| compound | case | method | result |
|---|---|---|---|
| third transition state in the aqueous cleavage of the Si-N bond of Si(NHSiH3)2(NH2)-NH2 (a cluster model of silicon nitride) by two HF | 3 further explicit waters, etchant at 1 mol/L, its parts already together, associative path; at this point: Si-N breaks | ωB97M-V/SMD//B3LYP-D4 | bond order (Wiberg) of the Si–N linkage to the departing fragment 0.06; IAO charge on the central Si atom 1.88 e; IAO charge on the leaving N -0.86 e |
| transition state 1 of Si-N bond cleavage in Si(OH)F2-NHSiH3, modelling silicon nitride, by HF with H3PO4 in water | 3 further explicit waters, etchant at 1 mol/L, its parts already together, associative path; at this point: Si-F forms | ωB97M-V/SMD//B3LYP-D4 | bond order (Wiberg) of the Si–N linkage to the departing fragment 0.76; IAO charge on the central Si atom 1.98 e; IAO charge on the leaving N -1.18 e; WBI of the forming Si–F bond 0.16 |
| third transition state for Si–N bond cleavage by aqueous H3PO4 in the silicon nitride cluster model Si(NHSiH3)2(NH2)-NH2 | 3 further explicit waters, etchant at 1 mol/L, associative path; at this point: Si-N breaks | ωB97M-V/SMD//B3LYP-D4 | bond order (Wiberg) of the Si–N linkage to the departing fragment 0.12; IAO charge on the central Si atom 1.80 e; IAO charge on the leaving N -0.86 e |
| third intermediate (INT3) in the aqueous cleavage of the Si-N bond of SiF3-N(CH3)SiH3, a cluster model of SiCN, by the HF2⁻ anion | 3 further explicit waters, etchant at 1 mol/L, associative path; at this point: adduct | ωB97M-V/SMD//B3LYP-D4 | bond order (Wiberg) of the Si–N linkage to the departing fragment 0.42; IAO charge on the central Si atom 1.96 e; IAO charge on the leaving N -0.80 e; Si–O Wiberg index for the newly created bond 0.49 |